Calculated properties

compound & space group & case & method & E_form [eV] \\
\hline
In6PAs4Sb & P3m1, trigonal & neutral As monovacancy (V_As) (site 2 of 4), pure-element reservoirs, 36-atom supercell & MACE-MPA-0 (machine-learned potential) & 2.00 \\